First-principles data

1. a-InGaZnO4 cooled at a rate of 3 × 10¹² K/s, O atom (bonded to 2 Ga and 1 Zn; to 3 Ga without the defect; 2.70 Å from the defect) at an O vacancy (charge +2; the missing O was bonded to 1 In, 1 Ga and 2 Zn; nearest metals Zn at 2.1 Å, Zn at 2.3 Å, In at 2.5 Å, Zn at 3.0 Å and Ga at 3.1 Å): LAK on r2SCAN geometries (remark: such values missed their lab check; a learned potential made the glass; includes a lasting rearrangement of the glass) quadrupole coupling C_Q of ¹⁷O 3.58 MHz
2. amorphous phase of In-Ga-Zn-O with 1:3:6 cation stoichiometry, O atom (bonded to 1 In and 2 Ga; 3.48 Å from the defect) at an O vacancy (charge 0; the missing O was bonded to 2 In, 1 Ga and 1 Zn; nearest metals Zn at 1.8 Å, In at 1.8 Å, Ga at 2.3 Å, In at 2.6 Å and Zn at 3.3 Å): HSE06 on r2SCAN geometries (remark: such values missed their lab check; a learned potential made the glass; it may ionize in a larger cell) quadrupole coupling C_Q of ¹⁷O 4.54 MHz
3. amorphous In-Zn oxide (In:Zn = 1:5), O atom (neighbours Zn at 1.94 Å (which has 3 O), Zn at 2.00 Å (4 O), Zn at 2.00 Å (4 O), Zn at 2.09 Å (4 O); 2.35 Å from the defect) at an O vacancy (charge +2; the missing O was bonded to 4 Zn; nearest metals Zn at 2.0 Å, Zn at 2.4 Å, Zn at 2.4 Å, Zn at 2.5 Å and Zn at 3.2 Å): r2SCAN meta-GGA (remark: such values missed their lab check; a learned potential made the glass; includes a lasting rearrangement of the glass) quadrupole coupling C_Q of ¹⁷O 2.53 MHz, field-gradient asymmetry η 0.67
4. Ga2O3 in the amorphous phase, O atom (bonded to 3 Ga; 1.74 Å from the defect) at an O vacancy holding two H (charge +2; as one H on metal and a hydroxyl; the missing O was bonded to 3 Ga; nearest metals Ga at 1.8 Å, Ga at 1.9 Å, Ga at 2.4 Å, Ga at 3.1 Å and Ga at 3.5 Å): r2SCAN meta-GGA (remark: such values missed their lab check; a learned potential made the glass) quadrupole coupling C_Q of ¹⁷O 5.36 MHz, field-gradient asymmetry η 0.46
5. amorphous In-Ga-Zn oxide (In:Ga:Zn = 1:4:1), O atom (bonded to 2 Ga and 1 Zn at 1.82 to 1.98 Å), defect-free, quenched sample 2: r2SCAN with semicore states (remark: such values missed their lab check; a learned potential made the glass; the sign means little, as η is near 1) quadrupole coupling C_Q of ¹⁷O 3.96 MHz
6. amorphous phase of In-Ga-Zn-O with 2:2:1 cation stoichiometry, O atom (bonded to 3 Ga at 1.87 to 1.95 Å), quenched, defect-free, sample ID 7: HSE06 on r2SCAN geometries (remark: such values missed their lab check; a learned potential made the glass) quadrupole coupling C_Q of ¹⁷O 6.66 MHz
7. amorphous phase of In-Ga-Zn-O with 3:1:1 cation stoichiometry, O atom (neighbours Ga at 1.91 Å (which has 5 O), Zn at 1.98 Å (4 O), Zn at 2.06 Å (5 O), In at 2.08 Å (6 O); 3.38 Å from the defect) at an O vacancy (charge 0; the missing O was bonded to 2 In and 1 Zn; nearest metals In at 1.7 Å, Zn at 1.8 Å, In at 1.9 Å, In at 3.3 Å and Zn at 3.3 Å): r2SCAN meta-GGA (remark: such values missed their lab check; a learned potential made the glass; it may ionize in a larger cell; includes a lasting rearrangement of the glass) quadrupole coupling C_Q of ¹⁷O 1.00 MHz, field-gradient asymmetry η 0.39
8. amorphous phase of In-Ga-Zn-O with 5:1:6 cation stoichiometry, O atom (bonded to 1 In and 3 Zn at 1.95 to 2.30 Å), quenched, defect-free, sample ID 4: r2SCAN with semicore states (remark: such values missed their lab check; a learned potential made the glass) quadrupole coupling C_Q of ¹⁷O -1.15 MHz
9. amorphous In-Ga mixed oxide with a molar In-to-Ga ratio of 2:1, O atom (bonded to 3 In and 1 Ga; to 4 In and 1 Ga without the defect; 3.21 Å from the defect) at an O vacancy holding two H (charge 0; as two H on metals; the missing O was bonded to 4 In; nearest metals In at 2.1 Å, In at 2.2 Å, In at 2.6 Å, In at 2.6 Å and In at 3.5 Å): HSE06 on r2SCAN geometries (remark: such values missed their lab check; a learned potential made the glass) quadrupole coupling C_Q of ¹⁷O 2.05 MHz
10. amorphous phase of In-Ga-Zn-O with 5:1:3 cation stoichiometry, O atom (bonded to 2 In and 1 Ga; 3.61 Å from the defect) at an O vacancy holding one H (charge -1; as H on metal; the missing O was bonded to 1 Ga and 2 Zn; nearest metals Zn at 2.0 Å, Zn at 2.0 Å, Ga at 2.1 Å, In at 2.6 Å and Ga at 3.3 Å): LAK on r2SCAN geometries (remark: such values missed their lab check; a learned potential made the glass; metals trap two of the electrons, and in HSE06 such forms are almost never as stable as charge +1) quadrupole coupling C_Q of ¹⁷O 3.73 MHz
11. amorphous Ga-Zn mixed oxide with a molar Ga-to-Zn ratio of 5:1, O atom (of a hydroxyl; neighbours Ga at 1.96 Å (which has 5 O), Ga at 1.98 Å (5 O); H at 0.969 Å; 0.97 Å from the defect) at interstitial H (charge -1; as a hydroxyl; nearest metals Ga at 2.3 Å, Ga at 2.4 Å, Ga at 2.4 Å, Ga at 2.9 Å and Ga at 3.0 Å): r2SCAN meta-GGA (remark: such values missed their lab check; a learned potential made the glass; metals trap two of the electrons, and in HSE06 such forms are almost never as stable as charge +1; the sign means little, as η is near 1) quadrupole coupling C_Q of ¹⁷O 6.41 MHz, field-gradient asymmetry η 0.94
12. amorphous In-Zn mixed oxide with a molar In-to-Zn ratio of 1:1, O atom (bonded to 4 Zn; 3.67 Å from the defect) at an O vacancy (charge +2; the missing O was bonded to 3 In and 1 Zn; nearest metals Zn at 2.1 Å, In at 2.4 Å, In at 2.6 Å, In at 2.7 Å and Zn at 2.8 Å): LAK on r2SCAN geometries (remark: such values missed their lab check; a learned potential made the glass; the sign means little, as η is near 1) quadrupole coupling C_Q of ¹⁷O -2.21 MHz
13. amorphous In-Zn oxide (In:Zn = 1:2), O atom (bonded to 1 In and 3 Zn; 3.88 Å from the defect) at an O vacancy holding one H (charge -1; as H on metal; the missing O was bonded to 1 In and 2 Zn; nearest metals Zn at 1.8 Å, Zn at 2.0 Å, In at 2.2 Å, In at 3.2 Å and Zn at 3.3 Å): LAK on r2SCAN geometries (remark: such values missed their lab check; a learned potential made the glass; it may ionize in a larger cell; metals trap two of the electrons, and in HSE06 such forms are almost never as stable as charge +1) quadrupole coupling C_Q of ¹⁷O -1.64 MHz
14. amorphous In-Ga oxide (In:Ga = 3:1), O atom (bonded to 4 In at 2.11 to 2.45 Å), defect-free, quenched sample 2: LAK on r2SCAN geometries (remark: such values missed their lab check; a learned potential made the glass) quadrupole coupling C_Q of ¹⁷O 2.36 MHz
15. amorphous phase of In-Ga-Zn-O with 1:3:2 cation stoichiometry, O atom (bonded to 2 Ga and 1 Zn; 2.89 Å from the defect) at an O vacancy holding one H (charge -1; as H on metal; the missing O was bonded to 3 Ga; nearest metals Ga at 1.4 Å, In at 2.1 Å, Zn at 2.4 Å, Ga at 3.3 Å and Ga at 3.4 Å): HSE06 on r2SCAN geometries (remark: such values missed their lab check; a learned potential made the glass; metals trap two of the electrons, and in HSE06 such forms are almost never as stable as charge +1) quadrupole coupling C_Q of ¹⁷O 5.38 MHz
16. amorphous phase of In-Ga-Zn-O with 3:1:2 cation stoichiometry, O atom (bonded to 3 In and 1 Zn at 1.93 to 2.21 Å), quenched, defect-free, sample ID 3: r2SCAN with semicore states (remark: such values missed their lab check; a learned potential made the glass) quadrupole coupling C_Q of ¹⁷O 2.52 MHz
17. amorphous phase of In-Ga-Zn-O with 1:2:1 cation stoichiometry, O atom (bonded to 1 In and 2 Ga; 3.90 Å from the defect) at an O vacancy holding one H (charge -1; as H on metal; the missing O was bonded to 1 Ga and 3 Zn; nearest metals Zn at 1.7 Å, Zn at 1.8 Å, Zn at 2.3 Å, Ga at 2.8 Å and In at 3.5 Å): r2SCAN meta-GGA (remark: such values missed their lab check; a learned potential made the glass; metals trap two of the electrons, and in HSE06 such forms are almost never as stable as charge +1) quadrupole coupling C_Q of ¹⁷O 4.57 MHz, field-gradient asymmetry η 0.55
18. amorphous In-Zn oxide (In:Zn = 1:3), O atom (bonded to 1 In and 3 Zn; 3.56 Å from the defect) at interstitial H (charge +1; as a hydroxyl; nearest metals Zn at 2.3 Å, Zn at 2.4 Å, Zn at 2.4 Å, Zn at 2.6 Å and Zn at 2.6 Å): HSE06 on r2SCAN geometries (remark: such values missed their lab check; a learned potential made the glass) quadrupole coupling C_Q of ¹⁷O -2.36 MHz
19. amorphous phase of In-Ga-Zn-O with 2:1:1 cation stoichiometry, O atom (bonded to 1 In, 1 Ga and 1 Zn; 2.45 Å from the defect) at interstitial H (charge +1; as a hydroxyl; nearest metals Zn at 2.6 Å, In at 2.6 Å, In at 2.6 Å, Zn at 3.0 Å and Ga at 3.0 Å): LAK on r2SCAN geometries (remark: such values missed their lab check; a learned potential made the glass) quadrupole coupling C_Q of ¹⁷O 4.95 MHz
20. amorphous Ga-Zn mixed oxide with a molar Ga-to-Zn ratio of 2:1, O atom (bonded to 2 Ga and 1 Zn; to 1 Ga and 2 Zn without the defect; 2.89 Å from the defect) at interstitial H (charge -1; as a hydroxyl; nearest metals Zn at 2.6 Å, Zn at 2.6 Å, Zn at 2.6 Å, Zn at 2.7 Å and Zn at 2.7 Å): HSE06 on r2SCAN geometries (remark: such values missed their lab check; a learned potential made the glass; metals trap two of the electrons, and in HSE06 such forms are almost never as stable as charge +1; includes a lasting rearrangement of the glass) quadrupole coupling C_Q of ¹⁷O 5.10 MHz
21. amorphous Ga-Zn mixed oxide with a molar Ga-to-Zn ratio of 1:5, O atom (bonded to 1 Ga and 2 Zn at 1.83 to 1.92 Å), quenched, defect-free, sample ID 2: r2SCAN with semicore states (remark: such values missed their lab check; a learned potential made the glass) quadrupole coupling C_Q of ¹⁷O 4.71 MHz
22. amorphous In-Ga-Zn oxide (In:Ga:Zn = 4:2:3), O atom (bonded to 2 In and 1 Ga; 3.46 Å from the defect) at interstitial H (charge -1; as a hydroxyl; nearest metals Zn at 2.4 Å, Zn at 2.6 Å, Ga at 2.7 Å, In at 2.8 Å and In at 2.8 Å): LAK on r2SCAN geometries (remark: such values missed their lab check; a learned potential made the glass; metals trap two of the electrons, and in HSE06 such forms are almost never as stable as charge +1) quadrupole coupling C_Q of ¹⁷O 2.09 MHz
23. amorphous In-Ga-Zn oxide (In:Ga:Zn = 10:1:1), O atom (bonded to 4 In; 3.90 Å from the defect) at an O vacancy holding two H (charge +2; as one H on metal and a hydroxyl; the missing O was bonded to 4 In; nearest metals In at 2.1 Å, In at 2.2 Å, In at 2.3 Å, In at 2.3 Å and In at 3.4 Å): HSE06 on r2SCAN geometries (remark: such values missed their lab check; a learned potential made the glass; the sign means little, as η is near 1) quadrupole coupling C_Q of ¹⁷O 2.86 MHz
24. amorphous phase of In-Ga-Zn-O with 1:1:2 cation stoichiometry, O atom (bonded to 2 Ga and 1 Zn; 3.88 Å from the defect) at an O vacancy holding two H (charge 0; as two H on metals; the missing O was bonded to 2 In and 2 Zn; nearest metals Zn at 1.8 Å, In at 2.2 Å, In at 2.4 Å, Zn at 3.0 Å and Ga at 3.4 Å): HSE06 on r2SCAN geometries (remark: such values missed their lab check; a learned potential made the glass) quadrupole coupling C_Q of ¹⁷O 4.94 MHz